Calculated properties

G0W0@ωB97X-D3(BJ)//ωB97X-D3(BJ) run on gaseous Ta(SiMe3)Cl4, name: tetrachloro(trimethylsilyl)tantalum (remark: not checked against measurements) finished: vertical ionization energy from occupied level 1 (counted from the HOMO, degenerate levels as one) = 9.1 eV, vertical ionization energy from occupied level 2 (counted from the HOMO, degenerate levels as one) = 11.0 eV, vertical ionization energy from occupied level 3 (counted from the HOMO, degenerate levels as one) = 11.2 eV, vertical ionization energy from occupied level 4 (counted from the HOMO, degenerate levels as one) = 11.6 eV, vertical ionization energy from occupied level 5 (counted from the HOMO, degenerate levels as one) = 11.9 eV, vertical ionization energy from occupied level 6 (counted from the HOMO, degenerate levels as one) = 12.6 eV
G0W0@ωB97X-D3(BJ)//ωB97X-D3(BJ) run on gaseous SnCl3(acac), name: (acetylacetonato)trichlorotin finished: vertical ionization energy from occupied level 1 (counted from the HOMO, degenerate levels as one) = 9.9 eV
G0W0@ωB97X-D3(BJ)//ωB97X-D3(BJ) run on gaseous Co(CO)3(NO), name: tricarbonyl(nitrosyl)cobalt (remark: not checked against measurements; spin-contaminated) finished: vertical ionization energy from occupied level 1 (counted from the HOMO, degenerate levels as one) = 8.4 eV, vertical ionization energy from occupied level 2 (counted from the HOMO, degenerate levels as one) = 8.6 eV, vertical ionization energy from occupied level 3 (counted from the HOMO, degenerate levels as one) = 9.1 eV, vertical ionization energy from occupied level 4 (counted from the HOMO, degenerate levels as one) = 9.3 eV, vertical ionization energy from occupied level 5 (counted from the HOMO, degenerate levels as one) = 10.2 eV, vertical ionization energy from occupied level 6 (counted from the HOMO, degenerate levels as one) = 15.1 eV
G0W0@ωB97X-D3(BJ)//ωB97X-D3(BJ) run on gaseous Co(CO)(NO)(N2), name: carbonyl(dinitrogen)(nitrosyl)cobalt (remark: not checked against measurements; spin-contaminated) finished: vertical ionization energy from occupied level 1 (counted from the HOMO, degenerate levels as one) = 7.8 eV, vertical ionization energy from occupied level 2 (counted from the HOMO, degenerate levels as one) = 8.0 eV, vertical ionization energy from occupied level 3 (counted from the HOMO, degenerate levels as one) = 8.2 eV, vertical ionization energy from occupied level 4 (counted from the HOMO, degenerate levels as one) = 8.4 eV, vertical ionization energy from occupied level 5 (counted from the HOMO, degenerate levels as one) = 9.0 eV, vertical ionization energy from occupied level 6 (counted from the HOMO, degenerate levels as one) = 9.3 eV
G0W0@ωB97X-D3(BJ)//ωB97X-D3(BJ) run on gaseous Mn(OH)(acac), name: (acetylacetonato)(hydroxo)manganese (remark: not checked against measurements) finished: vertical ionization energy from occupied level 1 (counted from the HOMO, degenerate levels as one) = 8.8 eV, vertical ionization energy from occupied level 2 (counted from the HOMO, degenerate levels as one) = 8.9 eV, vertical ionization energy from occupied level 3 (counted from the HOMO, degenerate levels as one) = 9.0 eV, vertical ionization energy from occupied level 4 (counted from the HOMO, degenerate levels as one) = 9.7 eV, vertical ionization energy from occupied level 5 (counted from the HOMO, degenerate levels as one) = 9.8 eV, vertical ionization energy from occupied level 6 (counted from the HOMO, degenerate levels as one) = 10.3 eV
G0W0@ωB97X-D3(BJ)//ωB97X-D3(BJ) run on gaseous VMe2, name: dimethylvanadium (remark: not checked against measurements) finished: vertical ionization energy from occupied level 1 (counted from the HOMO, degenerate levels as one) = 7.9 eV, vertical ionization energy from occupied level 2 (counted from the HOMO, degenerate levels as one) = 8.2 eV, vertical ionization energy from occupied level 3 (counted from the HOMO, degenerate levels as one) = 8.3 eV, vertical ionization energy from occupied level 4 (counted from the HOMO, degenerate levels as one) = 8.9 eV, vertical ionization energy from occupied level 5 (counted from the HOMO, degenerate levels as one) = 9.1 eV, vertical ionization energy from occupied level 6 (counted from the HOMO, degenerate levels as one) = 9.8 eV
G0W0@ωB97X-D3(BJ)//ωB97X-D3(BJ) run on gaseous PH2(OSiMe3), name: (trimethylsiloxy)phosphine finished: vertical ionization energy from occupied level 1 (counted from the HOMO, degenerate levels as one) = 9.6 eV, vertical ionization energy from occupied level 2 (counted from the HOMO, degenerate levels as one) = 10.7 eV, vertical ionization energy from occupied level 3 (counted from the HOMO, degenerate levels as one) = 11.0 eV, vertical ionization energy from occupied level 4 (counted from the HOMO, degenerate levels as one) = 12.0 eV, vertical ionization energy from occupied level 5 (counted from the HOMO, degenerate levels as one) = 13.2 eV, vertical ionization energy from occupied level 6 (counted from the HOMO, degenerate levels as one) = 13.8 eV
G0W0@ωB97X-D3(BJ)//ωB97X-D3(BJ) run on gaseous ScH(tBu)2, name: bis(tert-butyl)hydridoscandium (remark: not checked against measurements) finished: vertical ionization energy from occupied level 1 (counted from the HOMO, degenerate levels as one) = 7.6 eV, vertical ionization energy from occupied level 2 (counted from the HOMO, degenerate levels as one) = 7.7 eV, vertical ionization energy from occupied level 3 (counted from the HOMO, degenerate levels as one) = 9.0 eV, vertical ionization energy from occupied level 4 (counted from the HOMO, degenerate levels as one) = 11.7 eV, vertical ionization energy from occupied level 5 (counted from the HOMO, degenerate levels as one) = 12.0 eV, vertical ionization energy from occupied level 6 (counted from the HOMO, degenerate levels as one) = 13.3 eV
G0W0@ωB97X-D3(BJ)//ωB97X-D3(BJ) run on gaseous Ga(OiPr), name: isopropoxogallium finished: vertical ionization energy from occupied level 1 (counted from the HOMO, degenerate levels as one) = 9.2 eV
G0W0@ωB97X-D3(BJ)//ωB97X-D3(BJ) run on gaseous SiMe(vinyl), name: methyl(vinyl)silicon finished: vertical ionization energy from occupied level 1 (counted from the HOMO, degenerate levels as one) = 8.4 eV, vertical ionization energy from occupied level 2 (counted from the HOMO, degenerate levels as one) = 10.7 eV, vertical ionization energy from occupied level 3 (counted from the HOMO, degenerate levels as one) = 11.0 eV, vertical ionization energy from occupied level 4 (counted from the HOMO, degenerate levels as one) = 13.7 eV, vertical ionization energy from occupied level 5 (counted from the HOMO, degenerate levels as one) = 14.2 eV, vertical ionization energy from occupied level 6 (counted from the HOMO, degenerate levels as one) = 15.2 eV
G0W0@ωB97X-D3(BJ)//ωB97X-D3(BJ) run on gaseous NF, name: nitrogen monofluoride (remark: not checked against measurements) finished: vertical ionization energy from occupied level 1 (counted from the HOMO, degenerate levels as one) = 12.7 eV, vertical ionization energy from occupied level 2 (counted from the HOMO, degenerate levels as one) = 16.7 eV, vertical ionization energy from occupied level 3 (counted from the HOMO, degenerate levels as one) = 17.8 eV, vertical ionization energy from occupied level 4 (counted from the HOMO, degenerate levels as one) = 18.6 eV, vertical ionization energy from occupied level 5 (counted from the HOMO, degenerate levels as one) = 19.3 eV, vertical ionization energy from occupied level 6 (counted from the HOMO, degenerate levels as one) = 24.3 eV
G0W0@ωB97X-D3(BJ)//ωB97X-D3(BJ) run on gaseous InH2(SMe), name: dihydrido(methanethiolato)indium finished: vertical ionization energy from occupied level 1 (counted from the HOMO, degenerate levels as one) = 9.1 eV
G0W0@ωB97X-D3(BJ)//ωB97X-D3(BJ) run on gaseous SiH2(NiPr2), name: (diisopropylamido)dihydridosilicon (remark: not checked against measurements) finished: vertical ionization energy from occupied level 1 (counted from the HOMO, degenerate levels as one) = 7.1 eV, vertical ionization energy from occupied level 2 (counted from the HOMO, degenerate levels as one) = 8.7 eV, vertical ionization energy from occupied level 3 (counted from the HOMO, degenerate levels as one) = 9.6 eV, vertical ionization energy from occupied level 4 (counted from the HOMO, degenerate levels as one) = 11.4 eV, vertical ionization energy from occupied level 5 (counted from the HOMO, degenerate levels as one) = 11.9 eV, vertical ionization energy from occupied level 6 (counted from the HOMO, degenerate levels as one) = 12.1 eV
G0W0@ωB97X-D3(BJ)//ωB97X-D3(BJ) run on gaseous AlH3(OH2), name: aquatrihydridoaluminium finished: vertical ionization energy from occupied level 1 (counted from the HOMO, degenerate levels as one) = 10.6 eV
G0W0@ωB97X-D3(BJ)//ωB97X-D3(BJ) run on gaseous Bi(OtBu), name: (tert-butoxo)bismuth (remark: not checked against measurements) finished: vertical ionization energy from occupied level 1 (counted from the HOMO, degenerate levels as one) = 7.6 eV, vertical ionization energy from occupied level 2 (counted from the HOMO, degenerate levels as one) = 8.0 eV, vertical ionization energy from occupied level 3 (counted from the HOMO, degenerate levels as one) = 9.7 eV, vertical ionization energy from occupied level 4 (counted from the HOMO, degenerate levels as one) = 9.9 eV, vertical ionization energy from occupied level 5 (counted from the HOMO, degenerate levels as one) = 10.2 eV, vertical ionization energy from occupied level 6 (counted from the HOMO, degenerate levels as one) = 12.3 eV
G0W0@ωB97X-D3(BJ)//ωB97X-D3(BJ) run on gaseous InCpMe, name: (cyclopentadienyl)(methyl)indium (remark: not checked against measurements) finished: vertical ionization energy from occupied level 1 (counted from the HOMO, degenerate levels as one) = 6.7 eV, vertical ionization energy from occupied level 2 (counted from the HOMO, degenerate levels as one) = 8.4 eV, vertical ionization energy from occupied level 3 (counted from the HOMO, degenerate levels as one) = 8.9 eV, vertical ionization energy from occupied level 4 (counted from the HOMO, degenerate levels as one) = 10.0 eV, vertical ionization energy from occupied level 5 (counted from the HOMO, degenerate levels as one) = 10.9 eV, vertical ionization energy from occupied level 6 (counted from the HOMO, degenerate levels as one) = 12.8 eV